Calculated properties

gaseous Co(PMe3), name: (trimethylphosphine)cobalt | ωB97M-V//ωB97X-D3(BJ) (remark: not checked against measurements; a ground state's spin is unsure; spin-contaminated) | AEA (anion consists of loosely bound fragments): 0.24 eV
gaseous Zr(O)H, name: hydridooxozirconium | B2GP-PLYP-D3(BJ)//ωB97X-D3(BJ) (remark: this method's mean absolute error is over its lab check's limit) | adiabatic EA: 1.15 eV
gaseous SiF3(OSiMe3), name: trifluoro(trimethylsiloxy)silane | CCSD(T)//ωB97X-D3(BJ) (remark: not checked against measurements; the ion is at best metastable; a dipole-bound anion wouldn't show in this basis) | adiabatic EA: -0.78 eV
gaseous MgCp2(OH2), name: aquabis(cyclopentadienyl)magnesium | PBE0-D3(BJ)//ωB97X-D3(BJ) (remark: not checked against measurements; more diffuse functions might bind the anion more) | adiabatic EA with rearrangement of the anion: 0.22 eV | vertical detachment energy (VDE) of the structurally rearranged anion: 0.24 eV